DFT-PBEsol gives the band of the symmetric Ge-H stretch of GeH3 bonded to Ge (one mode per cell) at the reacting site before the step GeH3* → GeH* + H2(g) (at the two atoms of one dimer (Ge-GeH3 and Ge-H)) on Si(001)-2×1 with adsorbed H on all spectator sites (2.4 nm² supercell) a harmonic vibrational frequency of 2062 1/cm. r²SCAN+rVV10 gives the reaction Al(hfac)* + 2 F* → Al vacancy + AlF2(hfac)(g) at a top Al atom (originally bonded to 5 F) on amorphous AlF3 (1.39 nm² cell) (remark: not checked against measurements; one site of one small amorphous model) a desorption energy of the etching product of 3.84 eV. DFT (r2SCAN) gives extra O atom at an interstitial site near the amorphous SiO₂/amorphous InGaZnO₄ interface (amorphous InGaZnO₄ side of interface no. 2, distance 6.2 Å, bonding environment (1 In, 1 O, 1 Zn) for q = +2 and (2 Ga, 1 In, 1 Zn) for q = -2) (remark: one site in one model; a metastable level in HSE06; the glass itself may hold the carrier; includes a wider rearrangement of the stack; not converged with the cell's size; its depth differs with its charge; the same calculation in HSE06 missed its lab check) an E(-1/-2) − EV, with EV of amorphous InGaZnO₄ of 0.70 eV. DFT (r2SCAN) gives an O atom (bonded to 1 Ga and 3 Zn; 2.78 Å from the defect) at an O vacancy holding two H (charge +2; as one H on metal and a hydroxyl; the missing O was bonded to 2 Ga and 1 Zn; nearest metals Ga at 1.7 Å, Ga at 2.1 Å, Zn at 2.2 Å, Zn at 3.3 Å and Zn at 3.5 Å) in amorphous GaZnO_x (Ga/Zn = 1/1) (remark: not checked against measurements; a learned potential made the glass; without the cell's charged background, about 0.2 eV higher per unit of positive charge; with the core hole its sign may differ) an O 1s BE shift (initial state only) vs. mean O BE of the defect-free film of 0.44 eV and an initial-state contribution to the O 1s binding energy shift, referenced to the same atom with no defect present of 0.16 eV. ωB97M-V//r²SCAN+rVV10 gives the reaction H* + H* → H2(g) (recombinative desorption) at neighbouring atoms of two dimers in one row (Si-H and Si-H) on H-terminated Si(001)-(2×1) with one Sb atom in the nearest equivalent surface site not bonded to the reaction site (H-free Sb, 2.36 nm² cell) (remark: r2SCAN+rVV10 missed its lab check on barriers) a barrier height of 2.84 eV, a ΔE‡_rev (adsorbed products) of 0.17 eV and an overall reaction barrier, maximum energy rise from any state to a subsequent state, including product desorption of 2.84 eV. r²SCAN + transition-state theory with a kT/h prefactor predicts that an O vacancy in the interfacial region of orthorhombic Hf₀.₅Zr₀.₅O₂(100) on amorphous SiO₂ (1.8 Å into the amorphous SiO2 from interface 1, total charge 0, reaction: Si-Si + H2 → Si-H + H-Si) (remark: one path at one site in one model; the products have a lower arrangement; not checked against measurements) has a log10(k_rev/s⁻¹) with zero-point energy correction at 125 °C of -11.1 and a log10(k_rev/s⁻¹) with zero-point energy correction at 400 °C of -1.0. CCSD(T)//ωB97X-D3(BJ) gives the gas-phase ion-pair formation e⁻ + SnH(vinyl) → Sn(vinyl)⁺ + H⁻ + e⁻ (remark: not checked against measurements) a thermodynamic energy threshold E_thr at 0 K of 8.64 eV. r²SCAN on r²SCAN+rVV10 geometries predicts that a surface Zn atom (bonded to 3 O, and to Xe of the adsorbate; 1.9 Å below the adsorbate-free surface's top heavy atom) beside reacted XeF2 (split into Xe (on Zn) and 2 × F (on Ga)) on clean amorphous InGaZnO₄ (adsorbed at an areal density of 0.86/nm²) (remark: one small patch, and a learned potential made the glass; other products may be lower) has an initial-state Bader charge of Zn (no core hole) of 1.29 e and a Bader atomic charge q(Zn) in the core-hole final state, hole charge counted of 1.85 e. unimolecular rate theory on ωB97M(2)//PBE0-D3(BJ) predicts that gaseous Ru(MeCp)2 (10 Pa in N₂ diluent (100 Pa)) (remark: the same calculation in ωB97M-V missed its lab check on main-group rates) has a decadic logarithm of the maximum total rate coefficient for single-step unimolecular decomposition in s⁻¹ at 100 °C of -37.4, a decadic logarithm of the maximum total rate coefficient for single-step unimolecular decomposition in s⁻¹ at 200 °C of -25.9, a decadic logarithm of the maximum total rate coefficient for single-step unimolecular decomposition in s⁻¹ at 300 °C of -18.4, a decadic logarithm of the maximum total rate coefficient for single-step unimolecular decomposition in s⁻¹ at 400 °C of -13.2 and a lower-limit temperature for total one-step unimolecular decomposition at 0.01 s⁻¹ of 790 °C. DFT (r2SCAN) gives a freestanding (110) thin film (t = 0.68 nm) of MoSi₂ [I4/mmm, tetragonal] (3-atomic-layer slab, ordered O adsorption on the top side at a coverage of 5.6 × 10¹⁴ atoms/cm², conduction along [11̄0] at 300 K) (remark: not checked against measurements) a ballistic electrical conductance per unit width with a rigid -0.2 eV shift of the Fermi level of 2.93 G₀/nm, a ballistic electrical conductance per unit width with a rigid -0.1 eV shift of the Fermi level of 2.87 G₀/nm, a ballistic electrical conductance per unit width with a rigid +0.1 eV shift of the Fermi level of 3.75 G₀/nm and a ballistic electrical conductance per unit width with a rigid +0.2 eV shift of the Fermi level of 3.90 G₀/nm. DFT (r2SCAN) predicts that a Ga atom (neighbours O at 1.88, 1.94, 1.94, 1.97 and 1.98 Å; nearest metal In at 3.01 Å; 3.2 Å from the defect) at interstitial H (charge +1; as a hydroxyl; nearest metals Ga at 2.3 Å, In at 2.5 Å, Ga at 2.7 Å, Ga at 2.8 Å and In at 3.1 Å) in amorphous InGaO_x (In/Ga = 1/2) (remark: not checked against measurements; a learned potential made the glass; without the cell's charged background, about 0.2 eV higher per unit of positive charge; with the core hole its sign may differ) has a Ga 1s BE shift (initial state only) vs. mean Ga BE of the defect-free film of -0.14 eV and an initial-state contribution to the Ga 1s binding energy shift, referenced to the same atom with no defect present of 0.27 eV. DFT-PBEsol predicts that interstitial H at the coincidence interface of RhAl(110) with O-terminated α-quartz SiO₂(0001) (1.25 nm² of interface per solute atom, surface cell ratio 10:6, relative rotation 0°, residual SiO₂ strain 0.9% / -1.1%) (remark: not checked against measurements; an idealized interface, with no sites tried inside the SiO2; the partner has distorted) has a segregation energy of the most favorable segregation site, with respect to an interstitial site in bulk RhAl (negative for binding) of -1.99 eV. r²SCAN-D4/SMD//B3LYP-D4 with 12 explicit outer waters predicts that [Ti(OH)(H₂O)₅]²⁺(aq) ⇌ [Ti(OH)₂(H₂O)₄]⁺(aq) + H⁺(aq) (remark: the same calculation in ωB97M-V/SMD missed its lab check; the method's mean absolute error on like measurements is 2.6 log units) has a dissociation constant (pKa, 25 °C) of 2.0. r²SCAN on rescaled PBEsol geometries gives a freestanding (110) thin film (t = 2.99 nm) of CoAl [Pm3̄m, cubic] (15 ML thick) a g(EF), electronic density of states per atom at the Fermi level of 0.333 states/(eV atom). ωB97M-V//r²SCAN+rVV10 gives the etch step (*N)2(*NH)Si(NH2) + HBr(g) → (*N)2(*NH)SiBr + NH3(g) (HBr replacing NH2) on β-Si₃N₄(0001) with 6.0 × 10^14 cm⁻² NH₂ and 6.0 × 10^14 cm⁻² NH (surface unit cell of 1.50 nm²) (remark: r2SCAN+rVV10 missed its lab check on barriers; a higher saddle may lie on the way; the saddle covers only a later part of the step; the saddle covers only part of the step) a barrier for the reverse step, starting from the adsorbed products of 1.49 eV. r²SCAN+rVV10 gives W5 cluster adsorbed on monolayer MoSe₂ (lowest-energy geometry found, no chemical reaction with the support) (remark: this method missed its lab check) an energy per atom relative to the bulk metal of 3.73 eV and a mean adsorption energy per atom relative to free atoms (positive = exothermic) of 4.62 eV.